## rhombohedral Co2AuSn4 (R-3m), at 2.5 gigapascals
r²SCAN results
volume per atom: 18.9 A^3/atom

## Sr2Co4CuSb3 (P-4m2)
GGA-PBEsol results
volume per atom: 18.7 A^3/atom